Simulation summary

r²SCAN run on As substituting for Si at the (113) twin boundary in C54 TiSi2, one solute atom per 0.72 nm², with a the shortest axis and c the longest (remark: not checked against measurements) finished: segregation energy at the most stable site, relative to a substitutional site in bulk TiSi2 (negative = favorable segregation) = -0.20 eV